DFT results

| Crystal | Space group | System | Method | Remark | Result |
|---|---|---|---|---|---|
| In2O3 (Ia-3) with Ti on 3.12% of the In sites (9.5×10²⁰ cm⁻³) | - | periodic array of neutral dopants, site beside 6 O, at the undoped r2SCAN lattice, site symmetry 2, no spin-orbit coupling | r2SCAN | the same calculation in HSE06 missed its lab check; another form is close in energy, and other methods may prefer it | rise of the absorption edge (undoped host with as many electrons in rigid bands) 1.221 eV; optical effective mass (undoped host with as many electrons in rigid bands) 0.389 m_e; unscreened plasma energy (undoped host with as many electrons in rigid bands) 1.84 eV |
| As + Tc system (two neutral atoms in free space) | - | lowest electronic state found, classical scattering by the repulsive part of the potential, As striking Tc at rest, by laboratory energy | scalar-relativistic r2SCAN | not checked against measurements | nuclear stopping cross section (at 177 eV) 384 eV Å²; nuclear stopping cross section (at 530 eV) 730 eV Å²; nuclear stopping cross section (at 1765 eV) 1310 eV Å²; nuclear stopping cross section (at 5296 eV) 2110 eV Å² |
| O vacancy in the vicinity of the a-InGaZnO4/a-SiO2 interface | - | 5.9 Å into the amorphous SiO2 from interface 2, total charge 0, reaction: Si-Si + a free H atom → Si• + H-Si, or a bridge of H | RPBE | one path at one site in one model; the start is hardly a minimum; not checked against measurements | energy of the initial state relative to the neutral site alone and a free H atom 0.14 eV |
| SrHg2 | P6/mmm | r2SCAN structure | HSE06 | the lattice has imaginary phonons at 295 K in one or more functionals | mean Fermi velocity 8.39 ×10⁵ m/s |
| glassy InGaZnO4 | - | O atom (bonded to 3 In and 1 Zn; 3.75 Å from the defect) at interstitial H (charge +1; as a hydroxyl; nearest metals In at 2.5 Å, In at 2.7 Å, In at 2.7 Å, Ga at 2.7 Å and Ga at 2.8 Å) | r2SCAN | not checked against measurements; a learned potential made the glass; without the cell's charged background, about 0.2 eV higher per unit of positive charge; with the core hole its sign may differ | initial-state O 1s binding-energy shift (relative to its element's mean in the defect-free film) -0.26 eV; initial-state O 1s binding-energy shift (relative to the same atom without the defect) 0.04 eV |
| GeSi3 | P-4m2 | W at an interstitial site (W_i), an ordered alloy | HSE06 | a lower state may be missing; spin-orbit coupling matters here, and is left out; less sure for a partly filled d or f shell; this method missed its lab check | transition level above valence band (+1/0) 0.34 eV; transition level below conduction band (+1/0) 0.58 eV |
| reaction 4/3 AlH3(N(CH3)3)(g) + RuCl4(g) → Ru(s) + 4/3 AlCl3(g) + 4/3 N(CH3)3(g) + 2 H2(g) | - | - | CCSD(T) with measured sublimation enthalpies | - | reaction enthalpy at 298 K -6.97 eV |
| aqueous cleavage of the Si-O bond of SiF3-OSi(CH3)3 (a cluster model of a silylated oxide or low-k film) by H3PO4 | - | 3 further explicit waters, etchant at 1 mol/L, associative path | LC-ωPBE-D3(BJ)/SMD//B3LYP-D4 | this method missed its lab check | Gibbs energy of the fourth transition state relative to the separated reactants (Si-O breaks, 25 °C) 52.8 kJ/mol; Gibbs energy of the product complex relative to the separated reactants (25 °C) 33.2 kJ/mol |
| a free-standing (010) film of 6 cation layers cut from polar orthorhombic (Pca21) Hf0.5Zr0.5O2 | - | polar axis c, Hf and Zr in alternate planes, with 1 × (O replaced by 2 Cl) on each face per 27 Å² cell | r2SCAN+rVV10 | not checked against measurements | surface energy (mean of both faces, relative to the crystal and free HCl and H2O at 0 K) 1.2 J/m2; energy relative to the bulk monoclinic (P21/c) phase and free HCl and H2O at 0 K 363.7 meV per cation; energy of the crystal that it was cut from relative to the bulk monoclinic (P21/c) phase 38.7 meV per cation; energy change from the bare film (per O replaced by 2 Cl, taking up HCl and giving off H2O, negative if favorable) -1.700 eV; magnitude of the difference between its faces' vacuum levels 0.00 eV; change in ionisation energy from the bare film (from the bulk band edge, mean of both faces) 1.16 eV |
| In-Ga-Zn oxide (amorphous, 2:2:1 metal atomic ratio) | - | In atom (bonded to 6 O at 2.12 to 2.61 Å), defect-free, quenched sample 1 | r2SCAN | such values missed their lab check, which had only other elements; a learned potential made the glass | quadrupole coupling C_Q of ¹¹⁵In 317 MHz; field-gradient asymmetry η 0.34 |
| monoclinic ZrO2 | P21/c | S on O's site, on the 4e site with 3 Zr + 1 O neighbours at a mean 2.21 Å | r2SCAN with HSE06 band edges | the host's gap may be too narrow; the carriers probably lie mostly on the host's atoms | transition level above valence band (+2/0) 2.04 eV; transition level below conduction band (+2/0) 3.17 eV |
| gas-phase dissociation V(OiPr)3⁺ → V(OiPr)2 + OiPr⁺ (rearranged) | - | - | ωB97M-V//ωB97X-D3(BJ) | not checked against measurements | dissociation energy at 0 K 2.60 eV |
| In-Ga-Zn oxide (amorphous, 4:1:1 metal atomic ratio) | - | Zn atom (bonded to 4 O at 1.87 to 2.09 Å), defect-free, quenched sample 4 | LAK on r2SCAN geometries | such values missed their lab check; a learned potential made the glass | quadrupole coupling C_Q of ⁶⁷Zn 33.8 MHz |
| hydroxylated monoclinic HfO2(001) with a bridging OH coverage of 7.6 per nm², in which 0.9 OH per nm² have been replaced by Br | - | 1.05 nm² cell | r2SCAN+rVV10 | - | shift of the vacuum level from the unmodified surface (against the potential deep in the slab) 0.25 eV |
| gaseous TaMe4 | - | name: tetramethyltantalum | ωB97X-D3(BJ) | a structure keeps a stray imaginary mode | Hirshfeld charge on the Ta atom 0.65 e; Hirshfeld charge on each methyl ligand -0.16 e; Hirshfeld spin population on the Ta atom 0.83; Hirshfeld spin population on each methyl ligand 0.04 |
| aqueous oxidation of the Ge-Ge bond of Ge(GeH3)(OH)2-GeH3 (a cluster model of germanium) by peracetic acid with HF | - | 3 further explicit waters, etchant at 1 mol/L, its parts already together, multistep oxidation | ωB97M-V/SMD//B3LYP-D4 | this method missed its lab check; no saddle was found, so a constrained structure stands in for it | electronic energy of the first transition state relative to the separated reactants (Ge-O forms) 14.4 kJ/mol |
| gaseous SiOBr2 | - | name: dibromooxosilicon | binary-encounter-Bethe (BEB) theory on Hartree-Fock orbitals with an ωB97M-V threshold | not checked against measurements | electron-impact ionization rate coefficient (Maxwellian electrons, kT = 2 eV) 1.7e-16 m³/s; electron-impact ionization rate coefficient (Maxwellian electrons, kT = 3 eV) 1.7e-15 m³/s; electron-impact ionization rate coefficient (Maxwellian electrons, kT = 5 eV) 1.3e-14 m³/s; electron-impact ionization rate coefficient (Maxwellian electrons, kT = 10 eV) 7.4e-14 m³/s |
| gas-phase bond fission of TeO2Cl yielding TeO2 + Cl | - | - | r2SCAN-D4//ωB97X-D3(BJ) | not checked against measurements | bond dissociation energy at 0 K 1.40 eV |
| Si–N bond scission by aqueous HF/HCl in the SiN_x model cluster Si(NH2)3-N(SiH3)2 | - | 3 further explicit waters, etchant at 1 mol/L, its parts already together, associative path | ωB97M-V/SMD//B3LYP-D4 | this method missed its lab check; probably overstates the barrier, as another protonated group would leave first; ωB97M-V's Si-N barriers are far below those from measured etch rates | Gibbs energy barrier at 25 °C (largest rise from the reactants or any minimum reached first) 81.7 kJ/mol; log10 of the Eyring rate per bond in s⁻¹ (25 °C, 1 mol/L of preassociated etchant) -1.5 |
| H-terminated Si(001)-(2×1) | - | reaction H* + H* → H2(g) (recombinative desorption) at the two atoms of one dimer (Ge-H and Ge-H), 2.36 nm² cell | ωB97M-V//r2SCAN+rVV10 | not checked against measurements | reaction energy (to the separated products) 1.69 eV; reaction energy (to the adsorbed products, before desorption) 1.59 eV; desorption energy of the gaseous product 0.10 eV |
| unimolecular decomposition RuOF4⁻ → O⁻ + RuF4 in vacuum | - | - | ωB97M-V//ωB97X-D3(BJ) | not checked against measurements; unsure, as CCSD(T) disagrees; a ground state's spin is unsure | dissociation energy at 0 K 6.25 eV |
| bare Co(0001) | - | O atom (bonded to C; one of 3 alike) of intact adsorbed Mo(CO)6, coverage 1.19 per nm² | RPBE ΔSCF on r2SCAN+rVV10 geometries | its lab check passed, but had no case like this; at best metastable, as a reacted form is lower; a charge-transfer final state, so the main line may lie higher | core-level O 1s binding energy (from the Fermi level, calibrated to one measured line) 532.36 eV |
| SrMoO3/t-KNbO3 (P4mm)/SrMoO3 (001) junction with SrO-terminated electrodes at zero bias (short circuit) | - | 17 cation planes thick, ending in NbO2, cubic perovskite SrMoO3 strained to fit the film, abrupt single-domain model | RPBE on r2SCAN+rVV10 geometries | the same calculation in HSE06 missed its lab check; sensitive to the k-mesh; carriers spilled into the film in r2SCAN+rVV10, so barriers and fields reflect a pinned band edge, not the interface; rough, as the potential in the film isn't linear | electron barrier (interface that the polarization points away from) -0.39 eV; electron barrier (interface that the polarization points toward) -0.40 eV; hole barrier (interface that the polarization points away from) 2.01 eV; hole barrier (interface that the polarization points toward) 2.02 eV |
| gaseous WCl | - | name: tungsten monochloride | ωB97M-V without VV10//ωB97X-D3(BJ) | - | dipole moment 3.25 D |